{"formula": "an O vacancy with 2 N in place of 2 O beside it near the interface of amorphous SiO2 on amorphous InGaZnO4", "case": "1.3 Å into the amorphous InGaZnO4 from interface 1", "xc": "hybrid DFT (HSE06)", "remark": "one site in one model; a metastable level; this method missed its lab check", "+1/0 CTL referenced to the VBM of amorphous InGaZnO4 [eV]": 1.56}
{"formula": "clean Cu(111) surface", "case": "Cl atom (bonded to 3 Cu of the surface) of the adsorbed product of the step MoOCl4 → MoOCl3* + Cl*, adsorbate coverage of 1.14 per nm²", "xc": "PBEsol ΔSCF on r2SCAN+rVV10 geometries", "remark": "not checked against measurements; may be in another magnetic state; the product may have lower forms", "BE(Cl 2p3/2) + Φ(adsorbate-free surface) − BE(Cl 2p3/2, Cl bonded to Mo in MoOCl4 gas) [eV]": -2.58}
{"formula": "the reaction CCHCH2CCCH2CH2CHO* → CCHCH2CCCH2CH2CO* + H* on Ir(211)", "xc": "RPBE//rev-vdW-DF2", "remark": "not checked against measurements", "ΔE of reaction with adsorbates at infinite separation [eV]": -0.81}
{"formula": "bare Ru(0001)", "case": "reaction Ru(EtCp)(dmpd) → C14H19Ru* + H* (by C-H scission; Ru(EtCp)(dmpd) = (2,4-dimethylpentadienyl)(ethylcyclopentadienyl)ruthenium) at a full inhibitor layer of butylphosphonic acid (bound by BuPO3H2 → PC4H10O3* + ½ H2; 5.7 per nm²), 1.57 nm² cell, gas at 10 Pa", "xc": "transition-state theory on rev-vdW-DF2//r2SCAN+rVV10", "remark": "not checked against measurements; a surface atom is drawn up, over an unknown barrier; from a constrained structure, not a true saddle; the final products' energy is unknown; the reference layer relaxed to a lower form; with estimated vibrations", "log₁₀ of the net reaction rate per surface site (s⁻¹) at 150 °C, side reactions ignored": -86.6, "log₁₀ of the net reaction rate per surface site (s⁻¹) at 250 °C, side reactions ignored": -70.3, "log₁₀ of the net reaction rate per surface site (s⁻¹) at 350 °C, side reactions ignored": -59.1}
{"formula": "O-vacancy defect near the interface of an amorphous HfO2 film on amorphous In3GaZn2O8", "case": "1.2 Å into the amorphous In3GaZn2O8 from interface 1, total charge +1, reaction: H in the O vacancy → the vacancy + H on a nearby anion", "xc": "r2SCAN + transition-state theory with a kT/h prefactor", "remark": "one path at one site in one model; not checked against measurements", "log10(k_forward [s⁻¹]), ZPE included, at 125 °C": 2.9, "log10(k_forward [s⁻¹]), ZPE included, at 400 °C": 7.2}
{"formula": "hydroxylated (-111) surface of monoclinic HfO2, with 2.3 terminal OH, 2.3 bridging OH and 2.3 H2O per nm²", "case": "etch step HBr(g) → Br (on 1 Hf) + H (on 1 O) (HBr splitting its H-Br bond, starting over Hf and O), 1.31 nm² slab cell", "xc": "ωB97M-V//r2SCAN+rVV10", "remark": "not checked against measurements", "product energy with respect to the separated reactants [eV]": -1.63, "overall reaction energy of the same dissociative step from non-interacting reactants to the most stable final state found (which may not be bonded as written) [eV]": -1.64}
{"formula": "orthorhombic iridium monosilicide (IrSi)", "sg": "No. 62", "case": "stoichiometric compound", "xc": "r2SCAN + transition-state theory with r2SCAN vibrations", "remark": "this method missed its lab check on diffusion in compounds; the perfect crystal would probably distort at 0 K; the crystal distorts easily, so it may depend on the cell; may not be converged with the cell's size; a lower path may exist", "local Arrhenius slope −kB ∂ln D/∂(1/T) at 300 °C for net-transport, non-tracer D of whole formula units along b [eV]": 3.78, "log10 Db of whole formula units (Db in cm²/s, net transport along b, not tracer) at 100 °C": -55.2, "log10 Db of whole formula units (Db in cm²/s, net transport along b, not tracer) at 300 °C": -37.3, "log10 Db of whole formula units (Db in cm²/s, net transport along b, not tracer) at 400 °C": -32.4, "frequency factor of the diffusion coefficient for net transport of entire formula units in the b direction (not tracer diffusion) [cm²/s]": 9e-05, "diffusional activation volume, net transport of stoichiometric formula units rather than tracer, b direction [atomic volumes]": 0.35}
{"formula": "the gas-phase dissociative electron attachment e⁻ + Ge(OH)(Me-amd) → Ge(OH)⁻ + Me-amd", "case": "Me-amd: N,N'-dimethylacetamidinato", "xc": "r2SCAN-D4//ωB97X-D3(BJ)", "remark": "not checked against measurements", "minimum energy thermochemically required for the reaction at 0 K [eV]": 2.78}
{"formula": "amorphous Si40O40N18C10H14 cell representing SiOCN with 11 at.% H", "case": "reaction Si-N + H2 → Si-H + H-N of one molecule with one Si-N bond, at a representative 1.77 Å Si–N bond, attacked Si coordinated by 1 O, 2 N and 1 C, leaving N by 3 Si at 107° and 122° to the bond", "xc": "r2SCAN+rVV10", "remark": "the glass is a bond-switching model", "zero-point correction ΔE_ZPE for the intact molecule adjacent to the bond before reaction (vs. isolated molecule and pristine glass) [eV]": 0.18}
{"formula": "β-Si3N4(0001) with 6.0 NH2 and 6.0 NH per nm²", "case": "surface N atom (bonded to H and Si, and to Si of the adsorbate; donating an H bond to N; level with the adsorbate-free surface's top heavy atom) beside the adsorbed product of the step N-H* + SiH2(NEt2)2 → N-SiH2(NEt2)* + HNEt2, coverage 0.67 per nm²", "xc": "PBEsol ΔSCF on r2SCAN+rVV10 geometries", "remark": "its lab check passed, but had no case like this; the product may have lower forms", "N 1s binding energy (referenced to the vacuum level of the adsorbate-free surface, calibrated to one measured line) [eV]": 401.49, "N 1s binding energy shift relative to the substrate peak [eV]": 0.94}
{"formula": "aqueous etching reaction in which HF acts with HCl to split the Si–N bond of Si(NH2)3-NHSiH3 (a model cluster for Si3N4)", "case": "3 further explicit waters, etchant at 1 mol/L, its parts already together, a second alternative to the lowest path found, associative path", "xc": "ωB97M-V/SMD//B3LYP-D4", "remark": "this method missed its lab check; ωB97M-V's Si-N barriers are far below those from measured etch rates", "Gibbs free energy barrier at 25 °C (largest rise from the reactants or any preceding minimum) [kJ/mol]": 66.5}
{"formula": "cubic aluminum (Al)", "sg": "No. 225", "case": "unsupported 1.15-nm-thick nanosheet with (111) faces, made, 5-atomic-layer slab, ordered H adsorption on the top side at a coverage of 7.3 × 10¹⁴ atoms/cm², conduction along [1-21] at 300 K", "xc": "PBEsol on rescaled r2SCAN geometries", "remark": "not checked against measurements", "ballistic conductance divided by width (Gb/W) [G₀/nm]": 15.7, "area-normalized ballistic conductance [×10¹⁵ S/m²]": 1.05, "ballistic conductance per unit area relative to bulk": 0.700, "electrical conductivity normalized to the bulk value for the same constant relaxation time": 0.453, "ballistic conductance relative to the clean film along the same crystal direction": 0.742}
{"formula": "In-Ga-O in the amorphous phase (In:Ga at. ratio 1:5)", "case": "O atom (bonded to 1 In and 2 Ga at 1.86 to 2.14 Å), no defects, quench #2", "xc": "LAK on r2SCAN geometries", "remark": "such values missed their lab check; a learned potential made the glass; the sign means little, as η is near 1", "¹⁷O quadrupolar coupling constant C_Q [MHz]": 5.19}
{"formula": "amorphous HfO2 film on amorphous InGa3Zn2O8", "case": "Ga atom (bonded to 3 O at 1.82 to 1.87 Å and 1 N at 1.97 Å; bonded to the added N; 6.7 Å into the amorphous InGa3Zn2O8 from the interface) at an O vacancy with added N (charge +1; 6.7 Å into the amorphous InGa3Zn2O8 from the interface) in a stack", "xc": "HSE06 ΔSCF", "remark": "atoms' shifts narrowly missed their lab check; one small model of the interface; includes a wider rearrangement of the stack", "Ga 2p core-level shift relative to the same atom in the defect-free structure [eV]": 0.14}
{"formula": "low quartz (silica)", "case": "Br_O defect, minimum-energy configuration at every charge state", "xc": "hybrid DFT (HSE06)", "remark": "not checked against measurements", "lowest eigenvalue of the elastic dipole tensor in charge state +1, with the Fermi level at the VBM (positive for lattice expansion) [eV]": 0.6, "second-largest principal value of the elastic dipole tensor Pij at q = +1 with the Fermi level at the valence band edge (positive sign for expansion) [eV]": 2.8, "P1 in the +1 charge state for EF = Ev (elastic dipole principal values ordered P1 ≥ P2 ≥ P3, positive for dilatation of the crystal) [eV]": 9.7}
{"formula": "CHCH2CCCH adsorbed on the Rh(211) surface", "xc": "r2SCAN+rVV10//rev-vdW-DF2", "remark": "the same calculation in rev-vdW-DF2 missed its lab check; the slab's lower magnetic state isn't used", "E_f (vs. CH4(g), H2(g)) [eV]": 5.14}
{"formula": "the reaction CH2CHC(O)CHCHCHCH* → CH2CHC(O)CHCHCHC* + H* on Ni(111)", "xc": "RPBE//rev-vdW-DF2", "remark": "close to its periodic image, so may depend on the cell's size", "activation energy (Ea) relative to the adsorbed reactant state [eV]": 0.65}
{"formula": "reaction Ta((CH3)3CN)(N(CH3)2)3* → Ta((CH3)3CN)(N(CH3)2)2* + N(CH3)2* on Si-terminated TaSi2(10-12)", "xc": "harmonic transition-state theory on r2SCAN+rVV10//rev-vdW-DF2", "remark": "the same calculation in rev-vdW-DF2 missed its lab check on barriers", "log10 of the forward rate constant in s⁻¹ at 200 °C": 6.9, "log10 of the forward rate constant in s⁻¹ at 300 °C": 7.9, "log10 of the forward rate constant in s⁻¹ at 400 °C": 8.6, "log₁₀(k_−1/s⁻¹), reverse step, per site with θ = 1 for each reacting adsorbate, T = 300 °C": -7.0, "log10 of the fraction of gas-phase collisions with the surface that lead to reaction at 300 °C": 0.0}
{"formula": "amorphous oxide with a metal composition of In:Ga:Zn = 1:2:1", "case": "In atom (bonded to 5 O; to 6 O without the defect; 2.58 Å from the defect) at an O vacancy holding one H (charge -1; as H on metal; the missing O was bonded to 3 Ga; nearest metals In at 1.6 Å, Zn at 1.7 Å, In at 2.6 Å, Ga at 2.7 Å and Zn at 3.9 Å)", "xc": "DFT (r2SCAN)", "remark": "such values missed their lab check, which had only other elements; a learned potential made the glass; metals trap two of the electrons, and in HSE06 such forms are almost never as stable as charge +1", "¹¹⁵In quadrupolar coupling constant C_Q [MHz]": 143, "asymmetry parameter of the nuclear quadrupole interaction": 0.55}
{"formula": "product complex (PC) of MoOF4(g) + SiH(NH2)3(g) → MoH(O)F3(g) + SiF(NH2)3(g)", "case": "singlet; second reactant: a molecular model of a hydride on nitride; surface modeled: silicon nitride", "xc": "PW6B95-D3(BJ)//ωB97X-D3(BJ)", "remark": "not checked against measurements", "H_rel (298 K, separated reactants as zero) [kJ/mol]": -124.6}
{"formula": "cubic LiIrIn2", "sg": "No. 225", "xc": "r2SCAN + Boltzmann transport with electron-phonon scattering", "remark": "this method missed its lab check on Hall coefficients for a constant mean free path", "low-field ordinary Hall constant at 295 K (positive if hole-like) [×10⁻¹⁰ m³/C]": 1.49, "Hall mobility limited by electron-phonon scattering at T = 295 K [cm²/(V s)]": 17}
{"formula": "the reaction Al(Me-amd)(C2H5)2* → Al(Me-amd)(C2H5)* + C2H5* on Al/Ni-terminated NiAl(110)", "case": "Me-amd: N,N'-dimethylacetamidinate", "xc": "harmonic transition-state theory on RPBE//rev-vdW-DF2", "remark": "the reactant is unbound in this method, so this means little", "log10 of the forward rate constant in s⁻¹ at 200 °C": 10.4, "log10 of the forward rate constant in s⁻¹ at 300 °C": 10.9, "log10 of the forward rate constant in s⁻¹ at 400 °C": 11.3}
{"formula": "the gas-phase dissociative electron attachment e⁻ + BH(OMe) → B(OMe) + H⁻", "xc": "ωB97M-V//ωB97X-D3(BJ)", "remark": "not checked against measurements", "minimum energy thermochemically required for the reaction at 0 K [eV]": 1.47}
{"formula": "diamond cubic Si", "sg": "Fd-3m", "case": "C on Si's site next to interstitial C, charge 0, spin 1, about D2d symmetry, nucleus: Si with 4 Si at 2.35 Å, 3.43 Å from the atom with the most spin, mean of 8 alike", "xc": "hybrid DFT (HSE06)", "remark": "the isotropic part lacks core polarization", "²⁹Si Fermi contact term [MHz]": -17.9, "b(²⁹Si) (A∥ = a + 2b) [MHz]": -2.24}
{"formula": "low-density a-InGaZnO4 model with ρ = 4.75 g·cm⁻³", "case": "O atom (neighbours Ga at 1.86 Å (which has 4 O), Ga at 1.88 Å (4 O), In at 2.16 Å (5 O)), non-defective cell, melt-quench realization 2, spectrum broadened by 1 eV, photon energies calibrated using the experimental ZnO peak", "xc": "r2SCAN with a full core hole", "remark": "not checked against measurements; a learned potential made the glass", "cross section at the 1st of 2 maxima in the O K-edge NEXAFS spectrum [Mb]": 1.30, "O K-edge XAS peak cross-section (peak 2 of 2) [Mb]": 0.79}
{"formula": "gas-phase ion-pair formation e⁻ + SnMe(NMe2) → Sn(NMe2)⁺ + CH3⁻ + e⁻", "xc": "PBE0-D3(BJ)//ωB97X-D3(BJ)", "remark": "not checked against measurements", "minimum energy thermochemically required for the reaction at 0 K [eV]": 8.80}
{"formula": "hydrogenated amorphous Si network (H12Si108) in which 10% of the atoms are H", "case": "reaction Si-Si + H2 → Si-H + H-Si of one molecule with one Si-Si bond, at one 2.43 Å bond picked for a low product, with the attacked Si bonded to 4 Si, and the leaving Si to 4 Si at angles of 62°, 91° and 119° to the bond", "xc": "r2SCAN on r2SCAN+rVV10 geometries", "remark": "barely checked against measurements; a learned potential made the glass; some cells of the glass have a lower form; probably about 0.2 eV too low, to judge by coupled cluster on molecules; the highest of 2 saddles; a higher saddle may lie on the way", "transition-state energy relative to the gas-phase molecule and pristine glass [eV]": 1.46}
{"formula": "appearance of Cl⁺ from gaseous BCl2Br under electron impact (co-products: BClBr + 2 e⁻)", "xc": "CCSD(T)//ωB97X-D3(BJ)", "remark": "not checked against measurements", "minimum energy thermochemically required for the reaction at 0 K [eV]": 17.91}
{"formula": "Sb adatom on free-standing monolayer 2H-MoTe2", "xc": "r2SCAN+rVV10", "favored charge state with the Fermi energy at the gap centre [e]": 0.00}
{"formula": "clean Mo(110) surface", "case": "reaction MoCp2H2 → C10H11Mo* + H* (by C-H scission; MoCp2H2 = bis(cyclopentadienyl)dihydridomolybdenum) at a full inhibitor layer of acetic acid (bound by AcOH → C2H3O* + O* + ½ H2; 3.9 per nm²), less one molecule per cell,, 1.54 nm² supercell, gas pressure 10 Pa", "xc": "transition-state theory on optB88-vdW//r2SCAN+rVV10", "remark": "not checked against measurements; the inhibitors move aside, over an unknown barrier; with estimated vibrations", "log10 of the forward rate constant from the adsorbed state (s⁻¹) at 250 °C": -3.1}
{"formula": "Co(acac) adsorbed on Si-terminated CoSi2(111)", "case": "acac: acetylacetonate", "xc": "rev-vdW-DF2", "net atoms-in-molecules (AIM) charge of the adsorbate [e]": -0.86, "ΔΦ upon adsorption (1 adsorbate per 1.12 nm²) [eV]": -0.65, "largest harmonic frequency of the adsorbed species [cm-1]": 3081}
{"formula": "gas-phase ion-pair formation e⁻ + Hf(NHMe)(OMe)3 → Hf(OMe)3⁺ + NHMe⁻ + e⁻", "xc": "r2SCAN-D4//ωB97X-D3(BJ)", "remark": "not checked against measurements", "minimum energy thermochemically required for the reaction at 0 K [eV]": 9.65}